Relaxed structures from a DFT study of Al on Si's site next to Sn on Si's site in SiO2 (P3221)

They can include metastable forms, forms that only their symmetry keeps from distorting, and reference structures, such as a clean host or a free molecule. Many lattices were held, and may come from another functional. Learned potentials proposed many of the starting structures, and made any amorphous part.

A supercell with the defect (1 Al, 48 O, 22 Si and 1 Sn atoms, net moment 1 μB), relaxed in r2SCAN:
72
Lattice="0 -8.5203 -5.416 0 8.5203 -5.416 9.8384 0 -5.416" pbc="T T T"
O 8.22 0.634 -13.746
O 6.296 -1.102 -13.334
O 8.814 3.108 -13.196
Si 9.69 -4.299 -12.576
Si 7.239 0.008 -12.635
Si 9.743 4.291 -12.629
O 8.716 -3.168 -11.969
O 6.312 1.145 -11.956
O 8.803 5.448 -11.997
O 8.124 -0.667 -11.467
O 5.696 3.663 -11.528
O 3.145 -0.597 -11.412
Si 3.69 -2.015 -10.871
Si 8.646 -2.039 -10.813
Si 6.269 2.318 -10.847
Si 8.729 6.475 -10.745
O 5.212 -1.861 -10.357
O 2.841 2.473 -10.26
O 7.737 2.645 -10.259
O 7.859 -5.98 -10.175
O 2.812 -2.547 -9.62
O 7.64 -2.531 -9.635
O 5.312 1.846 -9.618
O 7.689 5.92 -9.634
O 0.435 1.741 -9.534
O 5.239 -6.728 -9.426
Si 6.11 -2.412 -9.13
Si 8.728 2.063 -9.118
Si 6.221 6.281 -9.062
Si 8.773 -6.511 -8.978
Si 3.808 2.028 -9.042
Si 1.364 -2.307 -8.947
O 5.572 -3.833 -8.554
O 8.183 0.622 -8.645
O 5.561 4.943 -8.468
O 3.308 0.622 -8.426
O 0.847 -3.673 -8.271
O 5.965 -1.405 -7.878
O 3.784 3.143 -7.874
O 8.781 3.083 -7.861
O 3.693 -5.444 -7.76
O 1.433 -1.138 -7.837
Si 4.703 -4.288 -7.25
Si 4.659 4.355 -7.261
Si 2.365 0.039 -7.25
Sn 7.077 -0.001 -7.204
O 3.626 5.468 -6.695
O 1.289 -7.381 -6.555
O 3.833 -3.092 -6.61
O 1.437 1.202 -6.628
O 5.867 1.361 -6.497
O 3.301 -0.559 -6.076
O 0.889 3.727 -6.057
O 5.624 3.933 -6.052
O 0.758 -4.899 -5.968
O 8.251 -0.582 -5.804
Si 3.794 -1.959 -5.452
Si 1.381 2.314 -5.459
Si 1.328 -6.28 -5.367
Al 6.22 2.556 -5.226
O 5.28 -1.708 -4.86
O 0.274 -1.782 -4.776
O 2.835 2.498 -4.785
O 0.353 6.661 -4.698
O 2.779 -2.424 -4.277
O 0.361 1.835 -4.306
Si 1.307 -2.255 -3.628
Si 3.709 1.973 -3.532
O 0.812 -3.657 -3.006
O 3.145 0.584 -2.955
O 1.307 -1.165 -2.43
Si 2.219 -0.013 -1.772

A supercell with the defect (1 Al, 48 O, 22 Si and 1 Sn atoms, net moment 1 μB), relaxed in HSE06:
72
Lattice="0 -8.5203 -5.416 0 8.5203 -5.416 9.8384 0 -5.416" pbc="T T T"
O 8.228 0.649 -13.729
O 6.313 -1.097 -13.345
O 8.818 3.13 -13.214
Si 9.693 -4.298 -12.572
Si 7.245 0.008 -12.634
Si 9.754 4.296 -12.634
O 8.72 -3.176 -11.956
O 8.82 5.452 -11.993
O 6.318 1.129 -11.942
O 8.127 -0.678 -11.474
O 5.68 3.643 -11.542
O 3.147 -0.615 -11.423
Si 3.684 -2.028 -10.876
Si 6.256 2.311 -10.852
Si 8.643 -2.042 -10.812
Si 8.73 6.462 -10.734
O 5.198 -1.868 -10.348
O 2.831 2.475 -10.257
O 7.715 2.658 -10.258
O 7.861 -5.999 -10.179
O 2.797 -2.549 -9.631
O 7.63 -2.523 -9.638
O 5.302 1.839 -9.625
O 7.675 5.911 -9.645
O 0.434 1.741 -9.53
Si 6.103 -2.415 -9.134
Si 8.719 2.089 -9.13
Si 6.216 6.287 -9.064
Si 8.775 -6.505 -8.976
Si 3.802 2.032 -9.048
Si 1.365 -2.304 -8.938
O 8.174 0.655 -8.642
O 5.576 -3.83 -8.548
O 5.558 4.956 -8.469
O 3.305 0.633 -8.424
O 0.852 -3.661 -8.252
O 5.974 -1.393 -7.89
O 3.802 3.141 -7.882
O 8.781 3.102 -7.876
O 3.666 -5.422 -7.771
O 1.444 -1.133 -7.837
Si 4.691 -4.295 -7.257
Si 4.677 4.347 -7.261
Si 2.37 0.043 -7.249
Sn 7.127 -0.044 -7.225
O 3.64 5.448 -6.686
O 3.85 -3.086 -6.608
O 1.441 1.194 -6.619
O 1.287 -7.4 -6.536
O 5.887 1.332 -6.486
O 3.316 -0.558 -6.09
O 0.892 3.717 -6.071
O 5.655 3.9 -6.084
O 0.748 -4.917 -5.972
O 8.248 -0.596 -5.799
Si 3.797 -1.955 -5.456
Si 1.381 2.312 -5.459
Si 1.323 -6.289 -5.364
Al 6.212 2.583 -5.167
O 5.276 -1.697 -4.856
O 0.261 -1.779 -4.766
O 2.82 2.496 -4.774
O 0.338 6.661 -4.673
O 2.77 -2.412 -4.295
O 0.339 1.843 -4.325
O 5.225 1.787 -4.019
Si 1.309 -2.244 -3.632
Si 3.718 1.983 -3.531
O 0.822 -3.641 -3.002
O 3.147 0.602 -2.94
O 1.313 -1.152 -2.443
Si 2.227 -0.01 -1.772

A supercell with the defect (1 Al, 48 O, 22 Si and 1 Sn atoms, net moment 1 μB), relaxed in PBEsol:
72
Lattice="0 -8.5203 -5.416 0 8.5203 -5.416 9.8384 0 -5.416" pbc="T T T"
O 8.213 0.612 -13.77
O 6.269 -1.112 -13.314
O 8.794 3.092 -13.174
Si 9.679 -4.305 -12.581
Si 7.228 0.009 -12.638
Si 9.73 4.292 -12.624
O 8.693 -3.164 -11.989
O 6.3 1.161 -11.97
O 8.781 5.46 -12.009
O 8.124 -0.65 -11.458
O 5.705 3.691 -11.514
O 3.144 -0.574 -11.403
Si 3.696 -1.999 -10.863
Si 8.646 -2.037 -10.817
Si 6.277 2.329 -10.845
Si 8.728 6.495 -10.751
O 5.228 -1.829 -10.358
O 2.852 2.484 -10.261
O 7.758 2.653 -10.265
O 7.861 -5.956 -10.183
O 2.826 -2.548 -9.604
O 7.654 -2.543 -9.624
O 5.326 1.843 -9.61
O 7.709 5.921 -9.615
O 0.44 1.735 -9.529
O 5.259 -6.749 -9.409
Si 6.115 -2.411 -9.124
Si 8.738 2.04 -9.116
Si 6.227 6.272 -9.054
Si 8.767 -6.515 -8.978
Si 1.36 -2.308 -8.95
Si 3.815 2.022 -9.033
O 8.203 0.575 -8.68
O 5.561 -3.844 -8.569
O 5.578 4.915 -8.462
O 3.312 0.598 -8.438
O 0.831 -3.691 -8.3
O 3.768 3.135 -7.852
O 5.967 -1.425 -7.845
O 1.415 -1.149 -7.816
O 8.769 3.048 -7.838
O 3.685 -5.461 -7.738
Si 4.698 -4.286 -7.249
Si 2.361 0.036 -7.246
Sn 7.073 0.016 -7.219
Si 4.656 4.352 -7.247
O 3.618 5.481 -6.697
O 1.274 -7.366 -6.57
O 3.807 -3.088 -6.622
O 1.43 1.219 -6.645
O 5.891 1.406 -6.58
O 3.298 -0.544 -6.053
O 0.763 -4.873 -5.957
O 0.887 3.748 -6.042
O 5.61 3.961 -6.005
O 8.247 -0.552 -5.8
Si 1.393 2.325 -5.458
Si 1.331 -6.27 -5.368
Si 3.792 -1.96 -5.447
Al 6.21 2.522 -5.248
O 5.29 -1.718 -4.863
O 0.289 -1.777 -4.798
O 2.861 2.517 -4.797
O 0.37 6.685 -4.72
O 2.791 -2.44 -4.256
O 0.389 1.826 -4.289
Si 1.303 -2.263 -3.628
Si 3.721 1.966 -3.532
O 0.799 -3.679 -3.023
O 3.133 0.566 -2.98
O 1.285 -1.179 -2.414
Si 2.209 -0.012 -1.777

A supercell with the defect (1 Al, 48 O, 22 Si and 1 Sn atoms, net moment 1 μB), relaxed in RPBE:
72
Lattice="0 -8.5203 -5.416 0 8.5203 -5.416 9.8384 0 -5.416" pbc="T T T"
O 8.199 0.602 -13.783
O 6.254 -1.129 -13.295
O 8.769 3.089 -13.169
Si 9.672 -4.302 -12.583
Si 7.216 0.008 -12.636
Si 9.713 4.293 -12.629
O 8.689 -3.142 -12.006
O 6.273 1.16 -11.974
O 8.757 5.471 -12.022
O 5.705 3.702 -11.5
O 3.155 -0.553 -11.394
O 8.131 -0.624 -11.449
Si 3.709 -1.986 -10.863
Si 8.659 -2.021 -10.82
Si 6.273 2.327 -10.839
Si 8.735 6.499 -10.748
O 5.249 -1.816 -10.363
O 2.859 2.491 -10.273
O 7.766 2.648 -10.272
O 7.874 -5.949 -10.201
O 2.848 -2.55 -9.594
O 7.677 -2.543 -9.615
O 5.331 1.831 -9.59
O 7.725 5.916 -9.601
O 0.447 1.728 -9.519
O 5.268 -6.765 -9.409
Si 6.129 -2.413 -9.123
Si 8.743 2.039 -9.111
Si 6.23 6.265 -9.055
Si 8.762 -6.518 -8.983
Si 1.367 -2.319 -8.952
Si 3.806 2.017 -9.03
O 8.226 0.559 -8.683
O 5.577 -3.857 -8.573
O 5.574 4.894 -8.489
O 3.296 0.587 -8.441
O 0.834 -3.716 -8.318
O 5.959 -1.429 -7.84
O 1.392 -1.163 -7.804
O 8.741 3.048 -7.823
O 3.744 3.133 -7.844
O 3.68 -5.467 -7.739
Si 4.65 4.354 -7.257
Si 4.698 -4.288 -7.249
Si 2.341 0.031 -7.24
Sn 7.081 0.015 -7.213
O 3.617 5.496 -6.706
O 1.259 -7.36 -6.58
O 3.796 -3.086 -6.628
O 1.399 1.215 -6.642
O 5.862 1.397 -6.569
O 3.285 -0.537 -6.039
O 0.879 3.761 -6.039
O 5.623 3.97 -6.022
O 0.761 -4.857 -5.95
O 8.264 -0.532 -5.776
Si 1.392 2.333 -5.457
Si 1.328 -6.265 -5.368
Si 3.794 -1.96 -5.444
Al 6.214 2.534 -5.247
O 5.303 -1.704 -4.872
O 0.313 -1.756 -4.812
O 2.878 2.526 -4.817
O 0.392 6.682 -4.739
O 0.409 1.837 -4.263
O 2.807 -2.456 -4.241
Si 1.308 -2.266 -3.627
Si 3.722 1.96 -3.539
O 0.786 -3.689 -3.037
O 3.13 0.552 -2.994
O 1.275 -1.187 -2.4
Si 2.205 -0.01 -1.776
